First-principles data

HfO2 (polar orthorhombic Pca2₁) doped with La on 6.25% of the cation sublattice and charge-balanced by vacancies on 1.56% of O sites, (001) film at -2% biaxial strain, one quasi-random Hf30La2O63 cell, uniform polarization reversal with the polar and spacer layers swapping roles
functional: HSE06 on r2SCAN+rVV10 geometries
remark: not checked against measurements
switching barrier: 71.7 meV per formula unit

low-cristobalite SiO2(101) (single-silanol coverage: 4.9 nm⁻²), band of the Si-O stretch of OH bonded to Si (mixed with the motion of the slab's own bonds; bend of OH bonded to Si; 2 modes per cell) at the reacting site before the step O-SiMe3* + GaMe3 → O-GaMe2* + SiMe4 (earlier: SiMe3(NMe2) binds at O-H and loses NMe2 as HNMe2), 1.6 nm² cell
functional: DFT-PBEsol
mean length of the stretching bonds: 1.634 Å

near-interface N_O with added F in a-SiO2/a-InGaZnO4 (model 2), 1.5 Å into the amorphous InGaZnO4 from interface 1
functional: DFT-r2SCAN
remark: one site in one model; the defect moves or rebonds away from this site; an unsure charge correction; includes a wider rearrangement of the stack; its depth differs with its charge; not checked against measurements
binding energy (positive if bound) relative to a free F atom (charge +4 before and after): 3.97 eV

gas-phase dissociation Pt(CO)2(py)⁺ → Pt(CO)(py) + CO⁺, py: pyridine
functional: ωB97M-V//ωB97X-D3(BJ)
remark: not checked against measurements
dissociation energy at 0 K: 7.89 eV

atomic H adsorbed on Si-terminated tetragonal WSi2(112) precovered with 6.4 CH per nm², 1.24 nm² cell
functional: r2SCAN+rVV10//rev-vdW-DF2
remark: the same calculation in rev-vdW-DF2 missed its lab check on clean surfaces; the surface itself rearranges
formation energy (against H2(g)): -0.55 eV
change in adsorption energy from the clean surface (positive if weaker): 0.13 eV

amorphous InZnO_x (In/Zn = 5/1), O atom (bonded to 1 In and 3 Zn; to 2 In and 2 Zn without the defect; 2.79 Å from the defect) at an O vacancy holding two H (charge 0; as two H on metals; the missing O was bonded to 3 In; nearest metals In at 2.0 Å, In at 2.1 Å, In at 2.2 Å, In at 3.3 Å and Zn at 3.3 Å)
functional: HSE06 on r2SCAN geometries
remark: such values missed their lab check; a learned potential made the glass
quadrupole coupling C_Q of ¹⁷O: -2.18 MHz

Si(100)-(2×1), with one H on each dimer atom, band of the C-C stretch of CH bonded to two C (mixed with the bend of CH bonded to two C; the highest in wavenumber of 3 such; one mode per cell) at the reacting site after the step Si-H* + CoCp2 → Si-C5H5* + CoH(C5H5), 1.2 nm² cell
functional: r2SCAN+rVV10
remark: the product may have lower forms
mean length of the stretching bonds: 1.362 Å
Cartesian force constant between the bond's two atoms (along the bond): 40.1 eV/Å²
share of the named motion in the band: 75 %

amorphous InZnO_x (In/Zn = 1/3), In atom (bonded to 6 O; 3.23 Å from the defect) at an O vacancy holding two H (charge 0; as two H on metals; the missing O was bonded to 1 In and 3 Zn; nearest metals In at 2.0 Å, Zn at 2.1 Å, Zn at 2.1 Å, Zn at 2.3 Å and In at 3.3 Å)
functional: HSE06 on r2SCAN geometries
remark: such values missed their lab check, which had only other elements; a learned potential made the glass
quadrupole coupling C_Q of ¹¹⁵In: 200 MHz